Simulation summary

atomic O adsorbed on Rh(111) precovered with 3.0 CH2CHCH2 per nm², 1.01 nm² cell by rev-vdW-DF2 → shortest bond from adsorbate O to surface Rh 2.00 Å